Calculated properties

Cr$_4$AgZnTe$_4$Se$_4$ (Imm2, #44) by PBEsol+DMFT => highest long-lived on-site d-electron moment in the paramagnetic (PM) phase 3.357 Bohr magnetons, maximum instantaneous local moment of a d shell 3.561 Bohr magnetons
CdI$_2$, neutral cadmium vacancy in a sheet, 36-atom cell by GGA-PBEsol (remark: doubtful: the moment doesn't fit the electron count, so bands are partly filled on this k-mesh) => total spin magnetic moment of the cell 1.75 Bohr magnetons, largest atomic spin magnetic moment 0.129 Bohr magnetons